First-principles data

When the (010) MgCdZnSe3 surface (space group Imm2, #44) (8.3 Å film) is calculated with DFT (PBEsol), the surface energy γ is 0.40 J/m2.
We ran SevenNet-0+D3(BJ) (machine-learned potential) on the (010) surface of Li2ZrO3 (space group Cmmm) (19.0 Å film) and found that its surface energy γ is 0.91 J/m2.